{"formula": "oxygen interstitial near the heterointerface of an amorphous HfO2 film on amorphous SiO2", "case": "2.1 Å into the amorphous HfO2 from interface 2, bonded to 1 Hf + 1 Si at charge 0, bonded to 2 Hf + 1 Si at charge -2, Fermi level at the VBM of amorphous HfO2, against O2 molecules", "xc": "HISS", "remark": "one site in one model; the defect moves or rebonds away from this site; not checked against measurements", "formation energy, charge state 0 [eV]": 0.45}
{"formula": "(2×1) Si0.5Ge0.5(100) with one hydrogen atom chemisorbed on each atom of the surface dimers", "case": "etch step H(g) → H (on the site's neighbour Si), with the surface's Ge-Si parted (the first reaction of H• near the Si-Si back bond of (*GeH)(*Si)2SiH), near the site: one Si that starts bonded to Si at 2.35, Ge at 2.38, Ge at 2.40 and Ge at 2.41 Å, 1.22 nm² cell", "xc": "r²SCAN+rVV10", "remark": "one random arrangement of the alloy", "ZPE correction to the reaction energy (separated reactants → product) [eV]": 0.18}
{"formula": "a free-standing (110) film of 4 cation layers cut from α-PbO2-type (Pbcn) GeO2", "case": "indexed on a 4.3 × 5.3 × 4.8 Å cell, with 2 H2O taken up on each face per 33 Å² cell", "xc": "PBEsol on r²SCAN+rVV10 geometries", "remark": "not checked against measurements", "energy relative to bulk rutile (P42/mnm) and isolated H2O at 0 K [meV per cation]": -41.7, "ΔE_bulk of the parent crystal vs. rutile (P42/mnm) [meV per cation]": 98.0}
{"formula": "a-In-Ga-O (cation ratio In:Ga = 2:1)", "case": "O atom (bonded to 4 In; 3.81 Å from the defect) at an O vacancy holding one H (charge +1; as H on metal; the missing O was bonded to 2 In and 1 Ga; nearest metals Ga at 1.9 Å, In at 2.3 Å, In at 2.6 Å, In at 3.2 Å and In at 3.4 Å)", "xc": "HSE06 on r²SCAN geometries", "remark": "such values missed their lab check; a learned potential made the glass", "C_Q(¹⁷O) [MHz]": -3.15}